DFT results

Compound	System	Functional	Remark	Result
V_O + N near the Al₂O₃/GaN(0001) interface	1.1 Å into amorphous Al₂O₃ from interface 2 (N face, (0001̄), of GaN)	TASK	one site in one model; the same calculation in HSE06 missed its lab check	(0/-1) charge transition level above the VBM of GaN 1.35 eV
Ge on Ga's site with added H near the interface of Si3N4 on the polar faces of GaN	depth 3.2 Å in the GaN, Ga-polar (0001) face against Si₃N₄, interface 1	HSE06 hybrid DFT	one site in one model; a metastable level; the passivant doesn't stay bonded at the defect; its depth differs with its charge; this method missed its lab check	(+2/+1) charge transition level above the VBM of GaN 2.55 eV; (+1/0) charge transition level above the VBM of GaN 2.53 eV
V_Ga near the interface of HfO₂ with the (0001) face of GaN	d = 6.1 Å from interface 1 into GaN, (0001) Ga-face of GaN abutting HfO₂, NN: 4 N	TASK	one site in one model; a metastable level in HSE06; a broken-symmetry spin state; the same calculation in HSE06 missed its lab check	(+1/0) charge transition level above the VBM of GaN 0.07 eV
H interstitial near the Al₂SiO₅/GaN(0001) interface	N-face (0001̄) GaN/Al₂SiO₅ interface 2, 0.3 Å on the GaN side, bonded to 1 N in charge state +1, to 1 Si in charge state -1	TASK	one site in one model; the same calculation in HSE06 missed its lab check	(+1/-1) charge transition level above the VBM of GaN 2.66 eV
a Ga vacancy near the interface of SiO2 on GaN(1-100)	6.3 Å into the GaN from interface 1, at a site bonded to 4 N	r2SCAN meta-GGA	one site in one model; one charge is only metastable; the defect moves or rebonds away from this site; a broken-symmetry spin state; the same calculation in HSE06 missed its lab check	(+2/+1) charge transition level above the VBM of GaN -0.04 eV
near-interface V_Ga, fully strained (pseudomorphic) Al₀.₂₅Ga₀.₇₅N on GaN(0001)	4.2 Å into the Al0.25Ga0.75N from interface 1, the Ga face, (0001), of GaN against Al0.25Ga0.75N	r2SCAN meta-GGA	one site in one model; the same calculation in HSE06 missed its lab check	(0/-1) charge transition level above the VBM of GaN 0.94 eV; (-1/-2) charge transition level above the VBM of GaN 1.31 eV; (-2/-3) charge transition level above the VBM of GaN 1.69 eV